Calculated properties

ZrNiCu4 in F-43m by PET-OMat-S (machine-learned potential) -> Hill-averaged shear modulus GH 50.75 GPa, E_VRH 135.9 GPa, elastic stiffness coefficient c11 208.3 GPa, elastic stiffness coefficient c12 106.6 GPa, elastic stiffness coefficient c44 50.66 GPa, Poisson's ratio νH in the Hill approximation 0.339
MgAlGaSnAs4 in I-4, no. 82, at a pressure of 1 GPa by r²SCAN+D3(BJ) -> theoretical Eg (direct) 1.319 eV